DFT results

When interstitial fluorine in amorphous indium zinc oxide (In:Zn = 1:1) (average over sites, Fermi energy at the conduction band bottom, with respect to ½F₂) is calculated with DFT-HSE06 (remark: a learned potential made the glass; not checked against measurements), the formation energy of the defect in the -1 charge state is -2.79 eV.
We ran r2SCAN+rVV10//rev-vdW-DF2 on cyclo[C(CC)CHCHCHCHCH]* on Mo(111) (remark: the same calculation in rev-vdW-DF2 missed its lab check) and found that its energy of formation from CH₄(g) and H₂(g) is 7.67 eV.
We ran optB88-vdW//rev-vdW-DF2 on atomic O adsorbed on Co/Si-terminated CoSi(100) (remark: the same calculation in rev-vdW-DF2 missed its lab check) and found that its energy of formation from H₂O(g) and H₂(g) is -0.57 eV.
When Ir(111) with adsorbed BN is calculated with rev-vdW-DF2 (remark: this method missed its lab check), the E_f [BH₃(g)/NH₃(g)/H₂(g) reference] is -0.58 eV.
When BCl adsorbed on Rh(111) is calculated with optB88-vdW//rev-vdW-DF2 (remark: the same calculation in rev-vdW-DF2 missed its lab check), the E_f [BH₃(g)/HCl(g)/H₂(g) reference] is -2.76 eV.
When Ru(0001) with adsorbed RuCl(CO)₃ is calculated with RPBE//rev-vdW-DF2 (remark: the same calculation in rev-vdW-DF2 missed its lab check), the reaction energy of formation from solid ruthenium and the gases CH₄, H₂O, HCl and H₂ is 3.95 eV.
When CHCC on Si-precovered (16.1 nm⁻²), Si-terminated CoSi₂(111) (simulation cell of 1.12 nm² in the surface plane) is calculated with rev-vdW-DF2 (remark: this method missed its lab check on clean surfaces), the energy of formation from CH₄(g) and H₂(g) is 5.80 eV and the ΔΔE_ads vs. clean surface (positive = weaker binding) is 0.73 eV.
We ran DFT-r2SCAN on oxygen interstitial near the heterointerface of an amorphous Al₂O₃ film on amorphous InGaZnO₄ (depth of 0.5 Å in amorphous InGaZnO₄ from interface 1, 1 O neighbor(s) in charge state +2, 2 Ga and 1 Zn neighbor(s) in charge state -2, E_F = E_VBM of a-InGaZnO₄, referenced to molecular O₂) (remark: one site in one model; includes a wider rearrangement of the stack; the defect moves or rebonds away from this site; not converged with the cell's size; not checked against measurements) and found that its formation energy, charge state -2 is 2.14 eV.
We ran DFT-HSE06 on near-interfacial V_O in an amorphous HfO₂/InGaZn₄O₇ bilayer, both layers amorphous (distance to interface 2 = 0.9 Å, in a-InGaZn₄O₇, neighbors 1 × Hf, 1 × In, 2 × Zn, E_F − E_VBM(a-InGaZn₄O₇) = 0, μ from the O₂ molecule) (remark: one site in one model; a nearby site is lower; a lower state of another sort isn't counted; not converged with the cell's size; a lower structure may be missing; not checked against measurements) and found that its formation energy, charge state +2 is 0.34 eV.
When interstitial Cl in amorphous InGaZnO4 of low density (5.24 g/cm³) (at a site where it rests at charge -1 as a chloride ion, with Cl bonded to Zn at 2.41 Å, In at 2.63 Å, Fermi level at the conduction band minimum, against ½Cl2) is calculated with DFT-HSE06 (remark: a learned potential made the glass; not checked against measurements; one site in one model), the formation energy of the defect in the -1 charge state is -1.20 eV.
We ran r2SCAN+rVV10//rev-vdW-DF2 on Ta(CH₃)₂Cl/ε-TaN(101̄1) (N-terminated surface) (remark: the same calculation in rev-vdW-DF2 missed its lab check) and found that its formation energy ΔE_f with respect to solid tantalum and gaseous CH₄, HCl and H₂ is -1.94 eV.
We ran DD-PBE0 on one N atom replacing one O atom in amorphous In-Ga-Zn oxide (In:Ga:Zn atomic ratio 1:1:2) (O site, pre-defect bonds 1.97/2.07 Å to Zn and 2.13/2.29 Å to In, E_F = E_C, vs. ½N₂ and ½O₂) (remark: a learned potential made the glass; not checked against measurements, and a related check on crystals missed; a single hole may be bound too weakly; one site in one model) and found that its formation energy of the defect in the 0 charge state is 4.89 eV.